DFT results

We ran DFT (PBEsol) on InCo2Y2 (P4/mbm) and found that its lowest zone-center optical phonon frequency (negative if imaginary) is 85.20 cm^-1.
When NaKRbSb (P6_3mc) is calculated with r2SCAN meta-GGA, the lowest zone-center optical phonon frequency (negative if imaginary) is 33.47 cm^-1.
We ran DFT (PBEsol) on cubic barium disilicide (+1.5% (001) biaxial strain) and found that its lowest zone-center optical phonon frequency (negative if imaginary) is 54.27 cm^-1.
We ran SevenNet-l3i5 (machine-learned potential) on Cu5Pt3 (Cmmm) and found that its lowest zone-center optical phonon frequency (negative if imaginary) is 64.56 cm^-1.
We ran PET-OMat-S (machine-learned potential) on MgCuSn2 (Cmcm) and found that its lowest zone-center optical phonon frequency (negative if imaginary) is 51.07 cm^-1.
When InRu4Lu5 (P4/mmm) is calculated with PET-OMat-S (machine-learned potential), the lowest zone-center optical phonon frequency (negative if imaginary) is 34.85 cm^-1.
We ran MACE-MPA-0 (machine-learned potential) on Y2PN2 (I4/mmm) and found that its lowest zone-center optical phonon frequency (negative if imaginary) is 94.44 cm^-1.
When MgPb4Se2Te3 (I4mm) is calculated with GFN1-xTB (tight binding), the lowest zone-center optical phonon frequency (negative if imaginary) is -60.15 cm^-1.
When Sb6WO12 (R-3) is calculated with PET-OMat-S (machine-learned potential), the lowest zone-center optical phonon frequency (negative if imaginary) is 57.34 cm^-1.
When PdCeSi (P6_3/mmc) is calculated with SevenNet-0 (machine-learned potential), the lowest zone-center optical phonon frequency (negative if imaginary) is 44.22 cm^-1.
We ran PET-OMat-S (machine-learned potential) on Pb4SnSe2Te3 (R-3m) and found that its lowest zone-center optical phonon frequency (negative if imaginary) is -30.97 cm^-1.
We ran PET-MAD-S 1.6+D3(BJ) (machine-learned potential) on CCl3F3Si (C2/m) (1.5 GPa) and found that its lowest zone-center optical phonon frequency (negative if imaginary) is 15.97 cm^-1.
We ran r2SCAN meta-GGA on ordered Al0.6In0.4N (Immm) and found that its lowest zone-center optical phonon frequency (negative if imaginary) is -158.0 cm^-1.
When ordered BaCl1.5Br0.5 (P-3m1) is calculated with SevenNet-0 (machine-learned potential), the lowest zone-center optical phonon frequency (negative if imaginary) is 36.83 cm^-1.
When Pb2CdPd3Y3 (Amm2) is calculated with PET-OMat-S (machine-learned potential), the lowest zone-center optical phonon frequency (negative if imaginary) is 57.32 cm^-1.
We ran MEAM (force field) on AlPd3 (I4/mmm) and found that its lowest zone-center optical phonon frequency (negative if imaginary) is 122.4 cm^-1.
We ran rVV10 on CH4 (methane) (I-43m) (1.5 GPa) and found that its lowest zone-center optical phonon frequency (negative if imaginary) is 215.4 cm^-1.
When ordered Cd0.8Zn0.2S (R3m) is calculated with Stillinger-Weber (force field), the lowest zone-center optical phonon frequency (negative if imaginary) is 51.62 cm^-1.
When PbRuLaSi (P2_1/m) is calculated with DFT (PBEsol), the lowest zone-center optical phonon frequency (negative if imaginary) is 44.07 cm^-1.
We ran PET-MAD-S 1.6 (machine-learned potential) on CdLaPS (R-3m) and found that its lowest zone-center optical phonon frequency (negative if imaginary) is 52.72 cm^-1.
We ran GFN1-xTB (tight binding) on Ag2CaCl4 (C2/m) (remark: doubtful: it relaxed to a cell whose proportions differ from the given one's by over 8%) and found that its lowest zone-center optical phonon frequency (negative if imaginary) is 42.90 cm^-1.
We ran PET-MAD-S 1.6 (machine-learned potential) on CsNbCl6 (cesium hexachloroniobate(V)) (R-3m) and found that its lowest zone-center optical phonon frequency (negative if imaginary) is -28.94 cm^-1.
When C6H16Cu2N2O12 (P-1) (at 0.5 GPa) is calculated with MACE-MPA-0+D3(BJ) (machine-learned potential), the lowest zone-center optical phonon frequency (negative if imaginary) is 55.34 cm^-1.
We ran PET-OMat-S (machine-learned potential) on NiAuCu2In8 (I4/mmm) and found that its lowest zone-center optical phonon frequency (negative if imaginary) is 60.81 cm^-1.